alpha-quartz germania in P3<sub>1</sub>21, substitutional Mg impurity at the Ge site, q = -1, S = 1/2, approximately C2 symmetry by PBEsol on HSE06 geometries → total spin population on the Ge atoms -0.01 electrons, total spin population on the Mg atoms -0.01 electrons, total spin population on the O atoms 1.01 electrons